formula, space group, theory, result
LaNiAl5, P4/mmm, r²SCAN, nearest neighbours (Ni–Al) 2.51 Å; nearest neighbours (La–Al) 3.04 Å
CuTi3Sn2(PO4)6, #1, r2SCAN+U, nearest neighbours (P–O) 1.50 Å; nearest neighbours (Ti–O) 1.84 Å; nearest neighbours (Cu–O) 1.91 Å; nearest neighbours (Sn–O) 2.14 Å
Ni7Rh3, C2/m, r²SCAN, nearest neighbours (Ni–Ni) 2.50 Å; nearest neighbours (Ni–Rh) 2.50 Å
TiCrGaC, P-3m1, r²SCAN, nearest neighbours (Cr–C) 2.02 Å; nearest neighbours (Ti–C) 2.10 Å; nearest neighbours (Cr–Ga) 2.74 Å
ScPt2Sn, #59, r²SCAN, nearest neighbours (Pt–Sn) 2.83 Å; nearest neighbours (Sc–Pt) 2.83 Å
Zr2Sn, #194, r²SCAN, nearest neighbours (Zr–Sn) 2.92 Å; nearest neighbours (Zr–Zr) 2.99 Å
Ba11Nb6S28, #1, r2SCAN+rVV10, nearest neighbours (S–S) 2.09 Å; nearest neighbours (Nb–S) 2.24 Å; nearest neighbours (Ba–S) 3.05 Å
Zr2TiNi2, #127, r²SCAN, nearest neighbours (Ni–Ni) 2.54 Å; nearest neighbours (Zr–Ni) 2.62 Å; nearest neighbours (Ti–Ni) 2.83 Å